* cubic indium sesquioxide, gold substituting for indium, charge +1, spin 1/2, on the In site with 6 O at a mean 2.18 Å, about Ci symmetry, nucleus: In with 6 O at 2.11 to 2.23 Å, 3.84 Å from the atom with the most spin, mean of 2 alike: PBEsol on HSE06 geometries (remark: this charge is never the stable one) e²Qq/h of ¹¹⁵In -132 MHz, spin density integrated over the atom's Voronoi cell 0.001 electrons